Calculated properties

rev-vdW-DF2 gives NbWMo2S8 (Pmm2) an energy of mixing from WMoS4 and NbMoS4 in the Pmma structure of 2.831 meV/atom.